First-principles data

When Ba1 Ir1 O6 Rh1 [P312, no. 149] (uniaxially strained by +1% along [0001], zero transverse strain) is calculated with MN15-L, the DOS near E$_F$ (about ±0.2 eV) is 0.340 states/eV per atom.

We ran vdW-DF3-opt2 on WC-type TaAs and found that its DOS near E$_F$ (about ±0.2 eV) is 0.144 states/eV per atom.

When Mo4 Nb1 V1 [P$\bar{3}$m1, no. 164] is calculated with optB86b-vdW (remark: doubtful), the DOS near E$_F$ (about ±0.2 eV) is 0.521 states/eV per atom.

When Nb1 Zn6 Zr1 [P4/mmm, no. 123] is calculated with optB88-vdW, the DOS near E$_F$ (about ±0.2 eV) is 0.521 states/eV per atom.